Relaxed structures from a DFT study of the reaction GeH4 → GeH3* + H* (dissociative adsorption) on bare Ta(110)

They can include metastable forms and reference structures, such as a clean host or a free molecule. Learned potentials proposed many of the starting structures, and made any amorphous part.

A slab (GeH4Ta64), relaxed in r2SCAN+rVV10 with the first 32 atoms held:
69
Lattice="11.4097 0 0 -3.8032 10.7572 0 0 0 25" pbc="T T F"
Ta 0.951 1.345 6
Ta 3.803 1.345 6
Ta 6.656 1.345 6
Ta 9.508 1.345 6
Ta 0 4.034 6
Ta 2.852 4.034 6
Ta 5.705 4.034 6
Ta 8.557 4.034 6
Ta -0.951 6.723 6
Ta 1.902 6.723 6
Ta 4.754 6.723 6
Ta 7.606 6.723 6
Ta -1.902 9.412 6
Ta 0.951 9.412 6
Ta 3.803 9.412 6
Ta 6.656 9.412 6
Ta 0 0 8.329
Ta 2.852 0 8.329
Ta 5.705 0 8.329
Ta 8.557 0 8.329
Ta -0.951 2.689 8.329
Ta 1.902 2.689 8.329
Ta 4.754 2.689 8.329
Ta 7.606 2.689 8.329
Ta -1.902 5.379 8.329
Ta 0.951 5.379 8.329
Ta 3.803 5.379 8.329
Ta 6.656 5.379 8.329
Ta -2.852 8.068 8.329
Ta 0 8.068 8.329
Ta 2.852 8.068 8.329
Ta 5.705 8.068 8.329
Ta 9.517 1.348 10.641
Ta 0.956 1.351 10.637
Ta 0.001 4.033 10.634
Ta 2.848 4.027 10.637
Ta 5.703 4.038 10.646
Ta 8.551 4.038 10.636
Ta -0.957 6.727 10.637
Ta 1.9 6.714 10.641
Ta 7.605 6.724 10.638
Ta -1.906 9.413 10.645
Ta 3.8 1.347 10.659
Ta 6.648 1.355 10.651
Ta 4.757 6.726 10.656
Ta 0.94 9.417 10.653
Ta 3.806 9.411 10.678
Ta 6.653 9.408 10.656
Ta 2.815 0.031 12.918
Ta 8.669 0.032 12.928
Ta 1.862 2.715 12.885
Ta 4.711 2.716 12.92
Ta 7.555 2.722 12.873
Ta 10.456 2.668 12.91
Ta 3.833 5.322 12.877
Ta 0.969 5.389 12.91
Ta 6.681 5.397 12.894
Ta 9.49 5.389 12.87
Ta 2.859 7.95 12.929
Ta 8.549 8.038 12.894
Ta -0.049 8.104 12.871
Ta 5.693 8.077 12.914
Ta -3.742 10.749 12.876
Ta 5.61 0.075 13.025
H 8.967 1.77 13.951
H 1.317 7.091 13.95
Ge 3.349 9.724 14.842
H 1.912 10.755 14.915
H 3.501 9.641 16.359

A slab (GeH4Ta64), relaxed in r2SCAN+rVV10 with the first 32 atoms held:
69
Lattice="11.4097 0 0 -3.8032 10.7572 0 0 0 25" pbc="T T F"
Ta 0.951 1.345 6
Ta 3.803 1.345 6
Ta 6.656 1.345 6
Ta 9.508 1.345 6
Ta 0 4.034 6
Ta 2.852 4.034 6
Ta 5.705 4.034 6
Ta 8.557 4.034 6
Ta -0.951 6.723 6
Ta 1.902 6.723 6
Ta 4.754 6.723 6
Ta 7.606 6.723 6
Ta -1.902 9.412 6
Ta 0.951 9.412 6
Ta 3.803 9.412 6
Ta 6.656 9.412 6
Ta 0 0 8.329
Ta 2.852 0 8.329
Ta 5.705 0 8.329
Ta 8.557 0 8.329
Ta -0.951 2.689 8.329
Ta 1.902 2.689 8.329
Ta 4.754 2.689 8.329
Ta 7.606 2.689 8.329
Ta -1.902 5.379 8.329
Ta 0.951 5.379 8.329
Ta 3.803 5.379 8.329
Ta 6.656 5.379 8.329
Ta -2.852 8.068 8.329
Ta 0 8.068 8.329
Ta 2.852 8.068 8.329
Ta 5.705 8.068 8.329
Ta 0.955 1.348 10.625
Ta 3.804 1.349 10.648
Ta 6.641 1.345 10.647
Ta 9.503 1.337 10.648
Ta -0.001 4.028 10.625
Ta 2.852 4.029 10.647
Ta 8.561 4.038 10.623
Ta -0.958 6.721 10.637
Ta 1.894 6.708 10.613
Ta 6.666 9.402 10.641
Ta 5.71 4.041 10.657
Ta 4.763 6.727 10.673
Ta 7.612 6.728 10.65
Ta -1.898 9.421 10.654
Ta 0.95 9.422 10.667
Ta 3.81 9.416 10.679
Ta 2.85 0.052 12.906
Ta -0.929 2.708 12.878
Ta 1.872 2.679 12.882
Ta 4.709 2.705 12.89
Ta 7.579 2.719 12.88
Ta 3.884 5.325 12.888
Ta 9.501 5.346 12.873
Ta 0.956 5.373 12.903
Ta 6.711 5.4 12.903
Ta 2.735 7.878 12.925
Ta -2.82 8.041 12.898
Ta -0.066 8.114 12.873
Ta -3.764 10.737 12.884
Ta 5.737 0.02 12.985
Ta 8.605 0.059 12.953
Ta 5.726 8.1 12.981
H 7.2 1.089 13.949
H 1.26 7.054 13.981
H 6.239 9.838 13.957
Ge 3.709 9.233 14.766
H 3.879 9.516 16.26

A slab (GeH4Ta64), relaxed in r2SCAN+rVV10 with the first 32 atoms held:
69
Lattice="11.4097 0 0 -3.8032 10.7572 0 0 0 25" pbc="T T F"
Ta 0.951 1.345 6
Ta 3.803 1.345 6
Ta 6.656 1.345 6
Ta 9.508 1.345 6
Ta 0 4.034 6
Ta 2.852 4.034 6
Ta 5.705 4.034 6
Ta 8.557 4.034 6
Ta -0.951 6.723 6
Ta 1.902 6.723 6
Ta 4.754 6.723 6
Ta 7.606 6.723 6
Ta -1.902 9.412 6
Ta 0.951 9.412 6
Ta 3.803 9.412 6
Ta 6.656 9.412 6
Ta 0 0 8.329
Ta 2.852 0 8.329
Ta 5.705 0 8.329
Ta 8.557 0 8.329
Ta -0.951 2.689 8.329
Ta 1.902 2.689 8.329
Ta 4.754 2.689 8.329
Ta 7.606 2.689 8.329
Ta -1.902 5.379 8.329
Ta 0.951 5.379 8.329
Ta 3.803 5.379 8.329
Ta 6.656 5.379 8.329
Ta -2.852 8.068 8.329
Ta 0 8.068 8.329
Ta 2.852 8.068 8.329
Ta 5.705 8.068 8.329
Ta 0.942 1.338 10.634
Ta 3.788 1.351 10.646
Ta 6.633 1.36 10.644
Ta 9.506 1.357 10.623
Ta 0.006 4.025 10.631
Ta 2.857 4.029 10.64
Ta 8.555 4.032 10.638
Ta -0.94 6.711 10.642
Ta 1.904 6.709 10.631
Ta 7.615 6.714 10.637
Ta 5.704 4.043 10.651
Ta 4.773 6.745 10.692
Ta -1.893 9.415 10.653
Ta 0.943 9.416 10.654
Ta 3.791 9.423 10.67
Ta 6.65 9.405 10.666
Ta -2.777 7.975 12.85
Ta 2.831 0.035 12.91
Ta 5.635 0.026 12.934
Ta 8.538 0.142 12.88
Ta 1.873 2.664 12.864
Ta 4.711 2.694 12.906
Ta 7.54 2.75 12.894
Ta 10.444 2.693 12.879
Ta -1.85 5.315 12.895
Ta 3.868 5.344 12.878
Ta 0.978 5.363 12.919
Ta 6.721 5.399 12.889
Ta 2.754 7.947 12.939
Ta -0.025 8.089 12.887
Ta 7.611 10.721 12.929
Ta 5.696 8.165 13.03
H 2.453 6.262 13.987
H 7.399 8.917 13.963
H 6.032 10.055 13.967
Ge 3.547 9.519 14.757
H 3.754 9.623 16.269

A slab (GeH4Ta64), relaxed in r2SCAN+rVV10 with the first 32 atoms held:
69
Lattice="11.4097 0 0 -3.8032 10.7572 0 0 0 25" pbc="T T F"
Ta 0.951 1.345 6
Ta 3.803 1.345 6
Ta 6.656 1.345 6
Ta 9.508 1.345 6
Ta 0 4.034 6
Ta 2.852 4.034 6
Ta 5.705 4.034 6
Ta 8.557 4.034 6
Ta -0.951 6.723 6
Ta 1.902 6.723 6
Ta 4.754 6.723 6
Ta 7.606 6.723 6
Ta -1.902 9.412 6
Ta 0.951 9.412 6
Ta 3.803 9.412 6
Ta 6.656 9.412 6
Ta 0 0 8.329
Ta 2.852 0 8.329
Ta 5.705 0 8.329
Ta 8.557 0 8.329
Ta -0.951 2.689 8.329
Ta 1.902 2.689 8.329
Ta 4.754 2.689 8.329
Ta 7.606 2.689 8.329
Ta -1.902 5.379 8.329
Ta 0.951 5.379 8.329
Ta 3.803 5.379 8.329
Ta 6.656 5.379 8.329
Ta -2.852 8.068 8.329
Ta 0 8.068 8.329
Ta 2.852 8.068 8.329
Ta 5.705 8.068 8.329
Ta 0.951 1.341 10.649
Ta 6.655 1.347 10.639
Ta 9.506 1.346 10.624
Ta -0.001 4.018 10.624
Ta 8.554 4.038 10.637
Ta 4.759 6.717 10.648
Ta -1.91 9.421 10.635
Ta 3.799 9.418 10.634
Ta 6.651 9.428 10.619
Ta 3.811 1.339 10.653
Ta 2.868 4.031 10.667
Ta 5.715 4.037 10.653
Ta -0.951 6.725 10.662
Ta 1.904 6.72 10.686
Ta 7.602 6.735 10.656
Ta 0.937 9.405 10.658
Ta 5.677 0.016 12.881
Ta 8.567 0.028 12.879
Ta 11.367 0.019 12.89
Ta 1.989 2.61 12.882
Ta -0.947 2.686 12.906
Ta 4.812 2.699 12.894
Ta 7.61 2.682 12.874
Ta 0.888 5.187 12.929
Ta 6.685 5.357 12.896
Ta 9.472 5.435 12.924
Ta 2.916 8.141 12.925
Ta 5.721 8.081 12.885
Ta 8.521 8.141 12.881
Ta -0.98 10.739 12.891
Ta 3.807 5.435 12.976
Ta -0.012 8.035 12.987
H -0.611 4.356 13.987
H -1.573 7.143 13.965
H 4.334 7.143 13.964
Ge 1.734 6.734 14.755
H 1.9 6.744 16.277

A slab (GeH4Ta64), relaxed in r2SCAN+rVV10 with the first 32 atoms held:
69
Lattice="11.4097 0 0 -3.8032 10.7572 0 0 0 25" pbc="T T F"
Ta 0.951 1.345 6
Ta 3.803 1.345 6
Ta 6.656 1.345 6
Ta 9.508 1.345 6
Ta 0 4.034 6
Ta 2.852 4.034 6
Ta 5.705 4.034 6
Ta 8.557 4.034 6
Ta -0.951 6.723 6
Ta 1.902 6.723 6
Ta 4.754 6.723 6
Ta 7.606 6.723 6
Ta -1.902 9.412 6
Ta 0.951 9.412 6
Ta 3.803 9.412 6
Ta 6.656 9.412 6
Ta 0 0 8.329
Ta 2.852 0 8.329
Ta 5.705 0 8.329
Ta 8.557 0 8.329
Ta -0.951 2.689 8.329
Ta 1.902 2.689 8.329
Ta 4.754 2.689 8.329
Ta 7.606 2.689 8.329
Ta -1.902 5.379 8.329
Ta 0.951 5.379 8.329
Ta 3.803 5.379 8.329
Ta 6.656 5.379 8.329
Ta -2.852 8.068 8.329
Ta 0 8.068 8.329
Ta 2.852 8.068 8.329
Ta 5.705 8.068 8.329
Ta 0.953 1.341 10.637
Ta 9.508 1.361 10.624
Ta 0.002 4.032 10.624
Ta 2.854 4.032 10.639
Ta 8.557 4.038 10.649
Ta -0.946 6.707 10.619
Ta 1.906 6.718 10.634
Ta 7.615 6.715 10.635
Ta 0.945 9.419 10.647
Ta 3.792 1.342 10.653
Ta 6.64 1.348 10.667
Ta 5.697 4.039 10.653
Ta 4.767 6.731 10.658
Ta -1.897 9.401 10.656
Ta 3.801 9.416 10.686
Ta 6.656 9.412 10.662
Ta 2.823 0.022 12.896
Ta 8.62 0.191 12.931
Ta 1.898 2.696 12.874
Ta 4.696 2.68 12.894
Ta 10.456 2.693 12.905
Ta 7.519 2.768 12.882
Ta -1.859 5.359 12.891
Ta 0.941 5.35 12.879
Ta 3.831 5.362 12.882
Ta 6.685 5.397 12.891
Ta -2.816 7.995 12.882
Ta 2.79 7.995 12.924
Ta -0.016 8.055 12.884
Ta -3.767 10.7 12.924
Ta 5.717 8.101 12.985
Ta 1.897 10.701 12.977
H 10.119 1.024 13.987
H 1.374 8.993 13.965
H 7.278 8.992 13.966
Ge 3.967 9.401 14.755
H 3.825 9.391 16.279

A slab (GeH4Ta64), relaxed in r2SCAN+rVV10 with the first 32 atoms held:
69
Lattice="11.4097 0 0 -3.8032 10.7572 0 0 0 25" pbc="T T F"
Ta 0.951 1.345 6
Ta 3.803 1.345 6
Ta 6.656 1.345 6
Ta 9.508 1.345 6
Ta 0 4.034 6
Ta 2.852 4.034 6
Ta 5.705 4.034 6
Ta 8.557 4.034 6
Ta -0.951 6.723 6
Ta 1.902 6.723 6
Ta 4.754 6.723 6
Ta 7.606 6.723 6
Ta -1.902 9.412 6
Ta 0.951 9.412 6
Ta 3.803 9.412 6
Ta 6.656 9.412 6
Ta 0 0 8.329
Ta 2.852 0 8.329
Ta 5.705 0 8.329
Ta 8.557 0 8.329
Ta -0.951 2.689 8.329
Ta 1.902 2.689 8.329
Ta 4.754 2.689 8.329
Ta 7.606 2.689 8.329
Ta -1.902 5.379 8.329
Ta 0.951 5.379 8.329
Ta 3.803 5.379 8.329
Ta 6.656 5.379 8.329
Ta -2.852 8.068 8.329
Ta 0 8.068 8.329
Ta 2.852 8.068 8.329
Ta 5.705 8.068 8.329
Ta 0.946 1.35 10.639
Ta 9.515 1.344 10.638
Ta 6.671 1.359 10.622
Ta 0.006 4.042 10.635
Ta 2.853 4.023 10.636
Ta 5.719 4.029 10.637
Ta 8.568 4.034 10.635
Ta -0.963 6.718 10.631
Ta 7.598 6.717 10.636
Ta 6.645 9.413 10.65
Ta 3.806 1.345 10.654
Ta 1.896 6.713 10.659
Ta 4.762 6.718 10.659
Ta -1.908 9.413 10.653
Ta 0.945 9.405 10.685
Ta 3.798 9.415 10.682
Ta 2.826 0.023 12.9
Ta 11.38 0.029 12.891
Ta 5.692 0.103 12.938
Ta -0.942 2.715 12.873
Ta 1.88 2.7 12.878
Ta 4.775 2.683 12.895
Ta 7.608 2.667 12.883
Ta 3.864 5.302 12.871
Ta 6.713 5.342 12.891
Ta -1.893 5.388 12.885
Ta 0.978 5.389 12.926
Ta 5.728 8.049 12.913
Ta -0.117 8.072 12.909
Ta 8.499 8.052 12.888
Ta 4.801 10.739 12.876
Ta 2.865 7.931 13.052
H 2.518 6.219 14.004
H 2.981 8.361 14.887
Ge 1.332 9.15 14.89
H 2.001 10.729 14.872
H 1.157 9.089 16.405
